Simulation summary

According to r2SCAN+rVV10//rev-vdW-DF2, HN(CH3)2 adsorbed on Al-terminated Ni2Al3(10-11) (remark: the same calculation in rev-vdW-DF2 missed its lab check) has a chemisorption or physisorption energy (negative if bound) of -1.43 eV and a formation energy (gas-phase references: CH4, NH3, H2) of 0.68 eV.

At the r2SCAN+rVV10//rev-vdW-DF2 level, the reaction CHOH* → CH* + OH* on Al-terminated D0₂₃-ZrAl3(110) (remark: the same calculation in rev-vdW-DF2 missed its lab check) shows a forward barrier Ea,fwd, referenced to the adsorbed reactant of 0.12 eV.

According to DFT-r2SCAN, a tin dopant on a zinc site complexed with a silicon dopant on a zinc site in ZnO (most stable geometry for each charge state) (remark: not checked against measurements) has a charge-state +2 relaxation volume, Fermi level pinned to the valence band edge of 11.4 Å³, a defect relaxation volume in charge state +2 at EF = E_CBM of 14.7 Å³, a linear strain dependence of the formation energy under in-plane biaxial tension on (001), defect charge +2, Fermi level pinned at the valence band edge of -76 meV/%, a strain sensitivity of the defect formation energy under [100] uniaxial tensile stress, signed minimum over orientations (q = +2, Fermi level at VBM) of -32 meV/% and a strain coefficient of the formation energy (tension positive) for uniaxial loading along [100] with free lateral relaxation, most positive over orientations, charge +2, Fermi level at EV of 5 meV/%.

At the ωB97M-V//r2SCAN+rVV10 level, the reaction Zr* + F* + HCl(g) → ZrCl* + HF(g) at a top Zr atom (originally bonded to 6 F; already out on the surface, 6.4 Å from its lattice site) on fluorinated (-111)-oriented slab of monoclinic ZrO2 with 18.0 × 10¹⁴ fluorine atoms per cm² (restructured surface, 1.33 nm² supercell) (remark: not checked against measurements; the surface has many rebuilt forms, and lower ones may exist; the surface is metastable, as it has a lower form) shows a reaction energy of ligand uptake of 0.23 eV.

According to LC-ωPBE-D3(BJ)/SMD//B3LYP-D4 with no outer waters, the aqueous conversion of [Ge(C2H4O2)(OH)3]⁻ (trigonal bipyramidal, singlet, ligand bound by 2 alcohol O) to [Ge(C2H5O2)(OH)4]⁻ (trigonal bipyramidal, singlet, ligand bound by 1 alcohol O, protonated at alcohol O) (balanced by liquid water; ligand, in any protonation state: ethylene glycol) (remark: not checked against measurements) has a standard Gibbs energy change at 25 °C of 29.7 kJ/mol.

At the r2SCAN+rVV10 level, layered hexagonal (held flat) AlN with Ca on 16.7% of the cation sites and Si on 16.7% of the cation sites (clamped to the wurtzite phase's (0001) plane at +2% biaxial strain, one quasi-random Al32Ca8Si8N48 cell) shows a mean Bader charge on Al atoms of 2.51 e, a mean Bader charge on Ca atoms of 1.38 e, a mean Bader charge on Si atoms of 3.11 e and a mean Bader charge on N atoms of -2.42 e.

According to HSE06 on r2SCAN geometries, O on P's site at the P core of the 30° Shockley partial in GaP (F-43m) (Burgers vector 1/6⟨112⟩, line along ⟨110⟩, glide plane (111), core structure: glide set, with its core atoms paired along the line, one defect per 15.4 Å of line) (remark: the same calculation in r2SCAN missed its lab check in Si; includes the potential of a charged line, which depends on the cell) has a binding energy to the dislocation (positive = attractive) at a Fermi level 0.36 eV above the VBM of 0.51 eV and a binding energy to the dislocation (positive = attractive) at a Fermi level 1.34 eV above the VBM of 2.40 eV.

At the PBEsol on HSE06 geometries level, a calcium dopant on an aluminum site complexed with a beryllium dopant on an aluminum site in AlN (charge -1, spin 1/2, about C1 symmetry, nucleus: Al with 4 N at 1.86 to 1.90 Å, 1.9 Å from the atom with the most spin) (remark: the isotropic part lacks core polarization) shows a ²⁷Al isotropic hyperfine coupling constant of -21.3 MHz and a ²⁷Al anisotropic hyperfine constant b (A∥ = a + 2b) of 0.60 MHz.

At the PBE0-D3(BJ)//ωB97X-D3(BJ) level, the bimolecular gas-phase abstraction step GeH3 + InF3 → GeH3F + InF2 shows an enthalpy of reaction at 298 K of -108.7 kJ/mol.

According to ωB97M-V//ωB97X-D3(BJ), the gas-phase dissociative ionization e⁻ + TeMePh → TeMe + Ph⁺ + 2 e⁻ (remark: not checked against measurements) has a thermodynamic threshold (T = 0 K) of 10.72 eV.

At the r2SCAN+rVV10 level, a top Y atom (originally bonded to 3 O and 3 F) carrying 1 OCH3 (the surface has 1 F fewer) on Y2O3(111) (bixbyite, Ia-3, fluorinated surface, 3.1 F/nm²) (simulation cell with a 1.94 nm² cross-section parallel to the surface) shows a Bader charge on Y of 2.24 e, a Σq_Bader over the ligands of -0.79 e, an outward shift of the Y atom of 0.00 angstrom, a shortest yttrium–surface bond length of 2.18 angstrom and a no. of Y-surface bonds left of 5.

At the DFT-PBEsol level, the band of the antisymmetric Hf-Cl stretch of Cl bonded to Hf and Ti (one mode per cell) at the reacting site after the step HfCl4 → HfCl3* + Cl* on clean TiN(100) slab (cell covering 1.2 square nanometres) (remark: the product may have lower forms) shows an average length of the stretching bonds of 2.371 angstrom.

According to binary-encounter-Bethe (BEB) theory on G0W0 levels//ωB97X-D3(BJ), gaseous BHCl2 (name: dichloroborane) (remark: not checked against measurements) has a total electron-impact ionization cross section Q_ion(15 eV) of 0.872 Å², a total electron-impact ionization cross section Q_ion(20 eV) of 3.02 Å², a total electron-impact ionization cross section Q_ion(30 eV) of 6.01 Å², a total electron-impact ionization cross section Q_ion(50 eV) of 8.35 Å², a total electron-impact ionization cross section Q_ion(70 eV) of 8.74 Å² and a total electron-impact ionization cross section Q_ion(100 eV) of 8.37 Å².

According to ωB97X-D3(BJ), the product complex for the gas-phase ligand-exchange reaction TaH3(CH3O)2 + SiH4 → TaH4(CH3O) + SiH3OCH3 (spin-zero state) has a Si–O distance (bond formed in the reaction) of 1.71 angstrom and a Mayer bond order for the silicon–oxygen bond established in the course of the reaction of 0.83.

According to optB88-vdW//rev-vdW-DF2, cyclo[C(O)CH2CH2CHCHCH2CH2CH]* on Pt(111) (remark: the same calculation in rev-vdW-DF2 missed its lab check) has a formation energy (gas-phase references: H2O, CH4, H2) of 6.82 eV.

At the rev-vdW-DF2 level, an ordered monolayer of the phosphonic acid C11H25O4P (R-PO(OH)2 → RPO3H* + ½ H2, R = 11-hydroxyundecyl) on pristine (111) facet of Rh (2-molecule cell, 4.6 molecules/nm²) (remark: this kind of calculation missed its lab check; such changes were mostly too negative) shows a work function shift ΔΦ on coating of -1.71 eV.

At the RPBE at r2SCAN's lattice level, a sulfur dopant on a nitrogen site complexed with a manganese dopant on a gallium site in GaN (charge state 0, Cs symmetry) shows a ⟨d(S–Ga)⟩ over 3 Ga neighbors of the defect S of 2.238 angstrom.

According to DFT-HSE06, lithium in an interstitial position complexed with a tin dopant on a hafnium site in monoclinic HfO2 (P2_1/c) (charge 0, spin 1/2, about C1 symmetry, nucleus: O with 1 Li at 2.07 Å, 3 Hf at 2.17 to 2.20 Å and 1 Sn at 2.45 Å, 2.45 Å from the atom with the most spin) (remark: this charge is never the stable one) has a ¹⁷O HFC principal value Aii (lowest in magnitude) of -81.3 MHz, an oxygen-17 hyperfine interaction tensor eigenvalue with the middle absolute value of -81.6 MHz, a ¹⁷O A-tensor eigenvalue of largest magnitude of -116 MHz and an A_iso^core(¹⁷O) of 8.12 MHz.

According to rev-vdW-DF2, rhombohedrally stacked bilayer WSi2N4 (AbBcBbA–BcCaCcB) (-2% in-plane biaxial strain, sites labeled bottom to top, uppercase for anions and lowercase for cations) (remark: not checked against measurements) has a calculated VBM–CBM gap of 2.4 eV.

According to binary-encounter-Bethe (BEB) theory on Hartree-Fock orbitals with an ωB97M-V threshold, gaseous N2 (name: nitrogen) (remark: not checked against measurements; its ionization threshold is unsure) has a kiz (Maxwellian, Te = 2 eV) of 4.9e-18 m³/s and a kiz (Maxwellian, Te = 3 eV) of 1e-16 m³/s.

According to r2SCAN on HSE06 geometries, a boron dopant on a silicon site complexed with an aluminum dopant on a silicon site in zircon-type HfSiO4 (Q = -1, S = 1/2, point group ~Cs) has a total spin-up minus spin-down population of the Al atoms of 0.00 electrons, a total spin-up minus spin-down population of the B atoms of -0.02 electrons, a total spin-up minus spin-down population of the Hf atoms of -0.02 electrons, a total spin-up minus spin-down population of the O atoms of 1.04 electrons and a total spin-up minus spin-down population of the Si atoms of 0.00 electrons.

At the LC-ωPBE-D3(BJ)/SMD//B3LYP-D4 level, Si–N bond cleavage in Si(CH2SiH3)(OH)2-NHSiH3 (a cluster model of SiCN) by aqueous F⁻ in the presence of NH4⁺ (3 more waters included explicitly, 1 mol dm⁻³ etchant with its components already associated, proceeds associatively) (remark: this method missed its lab check) shows a Gibbs free energy change from the separated reactants to the product complex at 25 °C of -0.5 kJ/mol.

At the RPBE//rev-vdW-DF2 level, the step Si2H6* → SiH3SiH2* + H* on Cp-precovered NiSi(111) (Ni/Si termination, 1.9 Cp nm⁻²) (1.54 nm² of surface per periodic cell) (remark: getting through the layer probably has a higher barrier; it binds differently on the clean surface; the clean surface's cell may differ in width; the clean surface's value is doubtful) shows a change in apparent activation energy relative to the clean surface, both measured from the gas phase of 0.16 eV.

According to PBEsol on HSE06 geometries, an oxygen interstitial complexed with a germanium dopant on a lanthanum site in hexagonal La2O3 (charge 0, spin 1/2, about C1 symmetry, nucleus: La with 7 O at 2.36 to 2.72 Å, 2.49 Å from the atom with the most spin) (remark: this charge is never the stable one) has a Voronoi atomic spin population ρ of 0.021 electrons.

According to rev-vdW-DF2, the band of the antisymmetric deformation of CH3 bonded to Si (6 modes per cell) at the reacting site before the step O-SiMe3* + AlMe3 → O-AlMe2* + SiMe4 (earlier: SiMe3(NMe2) binds at O-H and loses NMe2 as HNMe2) on OH-terminated α-Al2O3(0001) with 15.3 bridging OH nm⁻² (cell covering 1.4 square nanometres) (remark: such values missed their lab check in r2SCAN+rVV10) has an intensity-weighted band centre (harmonic) of 1443 1/cm.

At the r2SCAN ΔSCF on r2SCAN+rVV10 geometries level, a C atom (in C9H24HfN3; bonded to 3 H and N; one of 3 alike) of the adsorbed product of the step Hf(NEtMe)4 → Hf(NEtMe)3* + NEtMe* on fully dehydroxylated α-quartz SiO2(0001) face with surface siloxane bridges (coverage 0.70 × 10¹⁴ cm⁻²) (remark: its lab check passed, but had no case like this; the product may have lower forms) shows a C 1s BE (vs. E_vac of the adsorbate-free surface, one-point calibration to experiment) of 291.09 eV.

At the rev-vdW-DF2 level, an ordered monolayer of the sulfonic acid C6H6O3S (R-SO3H → RSO3* + ½ H2, R = phenyl) on pristine (111) facet of Ir (2-molecule cell, 3.93 molecules/nm²) (remark: not checked against measurements) shows a substrate workfunction (WF) before SAM deposition of 5.79 eV.

According to DFT-HSE06, interstitial C next to interstitial F in 4H-SiC (P63mc) (in its lowest form at each charge) (remark: not checked against measurements) has a Fermi level above EV at which the stable charge state changes between -2 and -3, for a hydrostatic volume change of -1.5% of 3.058 eV, a Fermi level above EV at which the stable charge state changes between -2 and -3, for a hydrostatic volume change of +1.5% of 2.949 eV, a thermodynamic transition level ε(-2/-3) relative to the valence band maximum under -2% biaxial strain in the (001) plane of 2.979 eV, a thermodynamic transition level ε(-2/-3) relative to the valence band maximum under +2% biaxial strain in the (001) plane of 2.843 eV, a (-2/-3) charge transition level above the VBM at -1% strain under uniaxial stress along [100], most favorable defect orientation of 2.829 eV and a (-2/-3) charge transition level above the VBM at +1% strain under uniaxial stress along [100], most favorable defect orientation of 2.929 eV.

According to DFT-r2SCAN, interstitial S in Mo3Si (Pm-3n) (another low site, S next to 1 Si and 4 Mo, 1.33 Å from the nearest ideal Si site) has a q_Bader(S) of -1.45 e and a V_Bader(S) of 14.3 Å³.

According to DFT-PBEsol, the solute Sb on the (110) surface of Mo (Im-3m) (unreconstructed, with the step along [1-11], on the vicinal (5 4 -1) surface with terraces 11.5 Å wide, one Sb per 8.1 Å of step, with Sb in place of a top-layer Mo atom in the terrace's middle) (remark: converged only to about 0.04 eV) has a change in work function (Φ − Φ_clean) of -0.09 eV.

At the HSE06 + one-dimensional multiphonon theory level, a phosphorus dopant on a silicon site complexed with a phosphorus dopant on a silicon site in beta-Si3N4 (M_tot = 0 μ_B at q = +2, M_tot = 1 μ_B at q = +1) (remark: one charge is never the lowest (negative U); the pair isn't bound at some charges; such values missed their lab check badly, and real capture can be far faster) shows a hole capture cross-section σp at 300 K via direct multiphonon emission, defect charge q = +1 before capture of 9.8e-22 cm², a hole capture cross-section σp at 150 K via direct multiphonon emission, defect charge q = +1 before capture of 2.8e-23 cm², a hole capture cross-section σp at 450 K via direct multiphonon emission, defect charge q = +1 before capture of 9.3e-21 cm², a direct multiphonon hole capture coefficient at 300 K for the defect in charge state +1 of 1.1e-14 cm³/s and a thermal activation energy of σp near 300 K, hole capture by the defect in charge state +1 of 0.14 eV.

At the r2SCAN with a full core hole level, an O atom (of a hydroxyl; neighbours In at 2.17 Å (which has 6 O), In at 2.17 Å (6 O); H at 0.973 Å; 0.97 Å from the defect) at interstitial H (charge +1; as a hydroxyl; nearest metals In at 2.4 Å, In at 2.6 Å, Ga at 2.9 Å, Ga at 3.0 Å and Zn at 3.2 Å) in low-density a-InGaZnO4 (ρ = 5.24 g/cm³) (spectral broadening 1 eV, measured ZnO peak used as the energy calibration standard) (remark: not checked against measurements; a learned potential made the glass) shows an oxygen K-edge photoabsorption cross section at peak 1 of 2 of 1.62 Mb and a X-ray absorption cross-section σ at the 2nd of 2 O K-edge peaks of 0.77 Mb.